First-principles data

Formula  Symmetry  Case  Theory  Remark  ²⁹Si a_iso [MHz]  ²⁹Si anisotropic HFCC A_aniso (A∥ = A_iso + 2A_aniso) [MHz]
diamond cubic Si  Fd-3m  Sn on Si's site next to interstitial C, charge -1, spin 1/2, about Cs symmetry, nucleus: Si with 1 C at 1.76 Å and 2 Si at 2.29 Å, with the most spin  DD-PBE0 on HSE06 geometries  probably depends on the cell's size; the isotropic part lacks core polarization  -117  -30.9